First-principles data

Ba2CdThTe5 (Cmc21)
functional: r2SCAN+rVV10
band center ε_5f − E_VBM of occupied Th states: -1.06 eV
Te 5s electron count per atom (filled states): 1.8
band center ε_5s − E_VBM of occupied Te states: -10.13 eV
Te 5p electron count per atom (filled states): 4.9
band center ε_5p − E_VBM of occupied Te states: -1.61 eV

Cs3 H2 I3 (P-1)
functional: r2SCAN+rVV10
mean Bader effective charge QB of Cs: 0.82 e
mean Bader effective charge QB of H: -0.03 e
mean Bader effective charge QB of I: -0.80 e

Ca1 In2 Y1 (P4/mmm)
functional: r²SCAN
plasma frequency: 4.60 eV
Fermi-surface rms average of vF: 6.93 ×10⁵ m/s
ρ0 × λ: 17.7 ×10⁻¹⁶ Ω m²
smallest intraband plasma frequency: 4.40 eV
plasma frequency along the direction where it is highest: 4.98 eV
ρλ product along the best axis: 14.2 ×10⁻¹⁶ Ω m²

Bi1 Hg1 K2 O4 (C2)
functional: r²SCAN
formation energy from the elements: -1.1 eV per atom

Sn3 Sr2 Zn5 (P4mm)
functional: r²SCAN
absorptive part of the interband relative permittivity at 0.5 eV: 24
absorptive part of the interband relative permittivity at 0.75 eV: 26
absorptive part of the interband relative permittivity at 1 eV: 21
absorptive part of the interband relative permittivity at 1.25 eV: 21
absorptive part of the interband relative permittivity at 1.5 eV: 23
absorptive part of the interband relative permittivity at 2 eV: 24

Ca3Rh2Ge4 (C2/m)
functional: r²SCAN
plasma frequency: 3.09 eV
Fermi-surface rms average of vF: 3.84 ×10⁵ m/s
ρ0 × λ: 21.0 ×10⁻¹⁶ Ω m²
smallest intraband plasma frequency: 2.31 eV
plasma frequency along the direction where it is highest: 3.46 eV
ρλ product along the best axis: 17.2 ×10⁻¹⁶ Ω m²

Cl8 Na2 Ru1 Tl1 (P2/m)
functional: r2SCAN+rVV10 shifted to the HSE06 gap
long-wavelength limit of the optical refractive index n∞: 2.05
optical dielectric constant: 4.20
index of refraction at 589 nm: 2.28
Δn (long-wavelength limit): 0.360
birefringence value (Δn) at λ = 589 nm: 0.643
direct absorption edge (α = 1 μm⁻¹): 2.16 eV

La1 P1 Se4 (P21/m)
functional: r2SCAN+rVV10 shifted to the HSE06 gap
refractive index n for 589 nm light polarised at 16° to the c axis: 2.58
refractive index along the b axis at 589 nm: 2.78
refractive index for 589 nm light polarised at an angle of 20° to the a-axis: 2.81

Pd5Pt4Ga4 (I4/m)
functional: r²SCAN
D(EF) with spin-orbit interaction: 0.38 per eV per atom

Zr5CuAl2 (Pbam)
functional: r²SCAN
formation energy from the elements: -0.3 eV per atom

AgScS2 (R-3m)
functional: r²SCAN
E_hull: 21 meV/atom
cohesive energy Ec: 4.61 eV per atom
crystallographic density Dx: 3.92 g/cm3

BaSrPt (C2/m)
functional: r2SCAN+rVV10
barium 5d density of states at the Fermi energy per eV per barium atom: 0.43
strontium 4d density of states at the Fermi energy per eV per strontium atom: 0.28
platinum 5d density of states at the Fermi energy per eV per platinum atom: 0.036

Cr2 Ge1 K2 Se6 (C2/m)
functional: r2SCAN+rVV10
hole eff. mass (b direction): 0.41 m0
hole mass along the a-axis: 0.93 m0

Pd1 Sn2 Y1 (P4/nmm)
functional: r²SCAN
Sn 5p electron count per atom (filled states): 2.7
centre of gravity of the occupied Sn 5p states with respect to the Fermi energy: -2.52 eV

Ag1 Al4 Au3 Ba2 (P-4m2)
functional: r²SCAN
theoretical electronic band gap: 0.0 eV

NiAu5Zn6 (Immm)
functional: r²SCAN
Ni 3d electron count per atom (filled states): 9.1
centre of gravity of the occupied Ni 3d states with respect to the Fermi energy: -1.49 eV
Au 5d electron count per atom (filled states): 9.8
centre of gravity of the occupied Au 5d states with respect to the Fermi energy: -5.17 eV
Zn 3d electron count per atom (filled states): 10
centre of gravity of the occupied Zn 3d states with respect to the Fermi energy: -7.81 eV